Calculated properties

Ga on Al's site near the interface of Al2O3 on GaN(0001), 2.8 Å into the amorphous Al2O3 from interface 1, the Ga face, (0001), of GaN against Al2O3, at a site bonded to 6 O
functional: HSE06 hybrid DFT
remark: one site in one model; shallow levels aren't counted
charge state stable throughout the band gap of GaN: 0.00 e